Computed values

Within r2SCAN+rVV10, strontium-doped ZrO2 in the polar Pca2_1 phase, Sr on 3.12% of cation sites with compensating V_O on 1.56% of O sites (ε = 0% (biaxial), (111) film, Zr31SrO63 SQS supercell, uniform P reversal along the tetragonal-mediated path) is found to have a volume per cation site (at the transition state) of 34.13 Å³ and a computed band gap (at the transition state) of 4.18 eV. Within r2SCAN+rVV10, Ca-substituted Pbca ZrO2 (antipolar orthorhombic), Ca/(all cations) = 3.12%, compensating O vacancy site fraction = 1.56% (in-plane lattice fixed to the polar phase's (001) plane at +1% biaxial strain, most stable orientation of this phase, one Zr31CaO63 special quasirandom structure) is found to have a volume per cation site of 34.09 Å³ and a mean in-plane stress (positive if tensile) of 2.7 GPa.